Simulation summary

* tetragonal ZrNbV₂Ge₂ (P4mm), Cr substitutional on Nb (Cr_Nb), 1-in-4 replacement: PBEsol+DMFT largest lasting moment of a d shell in the paramagnet 3.018 μB, largest instantaneous moment of a d shell 3.439 μB
* Ta2Fe3Ni (R-3m), Sn substituting for Ta, 1 in 8: PBEsol+DMFT largest lasting moment of a d shell in the paramagnet 0.926 μB, largest instantaneous moment of a d shell 1.962 μB
* V6W5Mo (Immm), (001) surface, 6.4 Å film: PBEsol+DMFT largest lasting moment of a d shell in the paramagnet 0.347 μB, largest instantaneous moment of a d shell 1.894 μB, mass enhancement of the quasiparticles 1.212
* YScO3 (Pnma), Cr substituting for Sc, 1 in 8: PBEsol+DMFT largest lasting moment of a d shell in the paramagnet 2.918 μB, largest instantaneous moment of a d shell 3.057 μB